DFT results

- low-density amorphous InGaZnO4 (5.53 g/cm³), O atom (bonded to 2 In and 1 Ga; 3.04 Å from the defect) at interstitial H (charge -1; as H on metal; nearest metals Zn at 1.6 Å, Zn at 1.7 Å, In at 3.2 Å, In at 3.4 Å and Zn at 3.4 Å): DFT-r2SCAN (remark: such values missed their lab check; a learned potential made the glass; usually not the lowest form at this charge) ¹⁷O QCC (C_Q) 5.25 MHz, ηQ 0.59